Relaxed structures from a DFT study of the reaction O-TiCl3* + H2O → O-TiCl2(OH)* + HCl (co-reactant's ligand exchange; following O-H* + TiCl4 → O-TiCl3* + HCl; the grafted Ti is bonded to one O and one OH of the surface) on hydroxylated anatase TiO2(001), with 4.7 terminal OH per nm²

They can include metastable forms and reference structures, such as a clean host or a free molecule. Learned potentials proposed many of the starting structures, and made any amorphous part.

A slab (Cl2H12O79Ti37), relaxed in r2SCAN+rVV10 with the first 63 atoms held:
130
Lattice="11.3252 0 0 0 11.3252 0 0 0 30" pbc="T T F"
H 8.209 0.358 6
H 1.219 0.565 6.51
H 5.074 3.081 6.616
O 7.602 0.597 6.709
H 11.316 2.146 6.725
O 0.296 0.587 6.818
O 3.492 0.589 6.821
H 3.692 1.567 6.768
H 7.426 2.144 6.76
O 11.254 3.138 6.788
O 4.137 3.077 6.883
O 7.269 3.125 6.881
O 0.017 5.879 7.621
O 3.733 5.895 7.627
O 7.56 5.909 7.598
O 11.28 9.149 7.622
O 3.805 9.166 7.598
O 7.571 9.197 7.658
Ti 11.31 4.165 8.206
Ti 3.755 10.856 8.22
Ti 7.536 10.867 8.233
Ti 3.772 4.221 8.28
Ti 7.527 4.213 8.252
Ti 11.322 10.812 8.269
Ti -0.001 7.499 8.414
Ti 3.772 7.538 8.405
Ti 7.549 7.511 8.417
O 9.453 11.131 8.65
O 5.666 11.151 8.643
O 1.91 3.917 8.657
O 9.411 4.004 8.693
O 5.645 4.198 8.778
O 5.663 7.532 8.775
O 9.435 7.519 8.785
O 1.884 7.566 8.781
O 1.871 10.9 8.752
O 3.765 3.738 10.233
O 7.541 3.722 10.218
O 11.323 3.737 10.187
O 7.551 11.246 10.197
O 11.315 11.25 10.237
O 3.781 11.277 10.204
O 3.774 7.502 10.328
O 7.546 7.479 10.333
O 11.324 7.494 10.337
Ti 1.874 3.714 10.639
Ti 9.431 3.734 10.633
Ti 5.655 11.305 10.639
Ti 9.438 11.298 10.65
Ti 5.659 3.75 10.664
Ti 1.887 7.501 10.727
Ti 5.658 7.518 10.728
Ti 9.437 7.51 10.728
Ti 1.89 11.271 10.658
O 1.877 1.839 11.058
O 5.665 1.846 11.06
O 9.434 1.844 11.06
O 1.883 5.615 11.093
O 5.657 5.632 11.125
O 9.435 5.617 11.103
O 1.894 9.389 11.119
O 5.66 9.404 11.093
O 9.427 9.398 11.096
O 1.942 3.724 12.649
O 1.897 11.288 12.645
O 5.655 11.288 12.622
O 9.424 11.293 12.628
O 5.662 3.736 12.688
O 9.365 3.728 12.658
O 1.853 7.5 12.707
O 5.657 7.53 12.697
O 9.466 7.51 12.703
Ti 5.659 9.416 13.045
Ti 1.966 1.843 13.051
Ti 5.657 1.843 13.078
Ti 9.347 1.853 13.052
Ti 1.887 5.587 13.111
Ti 5.66 5.603 13.118
Ti 9.431 5.59 13.112
Ti 1.828 9.399 13.063
Ti 9.489 9.408 13.054
O 11.321 1.875 13.402
O 7.562 9.443 13.448
O 3.794 1.812 13.488
O 7.522 1.805 13.489
O 11.32 5.521 13.504
O 3.78 5.666 13.547
O 7.537 5.675 13.547
O 3.754 9.437 13.454
O 11.321 9.476 13.464
O 5.658 1.641 15.023
O 1.905 1.745 14.992
O 9.411 1.745 14.992
O 1.847 9.432 15.041
O 5.659 9.416 15.004
O 9.468 9.441 15.029
O 1.886 5.672 15.083
O 5.659 5.746 15.12
O 9.43 5.672 15.086
Ti 11.321 1.76 15.237
Ti 3.754 9.445 15.341
Ti 7.56 9.447 15.338
Ti 3.783 1.469 15.517
Ti 7.533 1.469 15.518
Ti 11.32 5.689 15.526
Ti 3.777 6.043 15.535
Ti 7.539 6.047 15.536
Ti 11.319 9.609 15.524
O 11.322 0.054 15.886
O 11.318 7.532 15.922
O 11.321 3.541 15.973
O 3.733 7.726 16.048
O 7.589 7.731 16.047
O 3.749 11.084 16.114
O 7.568 11.083 16.115
O 3.77 2.518 16.916
O 7.547 2.52 16.915
H 0.003 3.67 16.934
H 3.768 3.498 17.098
H 7.548 3.499 17.096
O 3.73 5.096 17.116
O 7.585 5.098 17.116
O 0 5.601 17.404
O 11.31 9.341 17.471
Ti 11.32 7.336 17.832
H 3.304 5.52 17.875
H 8.019 5.518 17.873
H 11.313 10.088 18.075
Cl 1.899 7.416 19.013
Cl 9.418 7.4 19.019
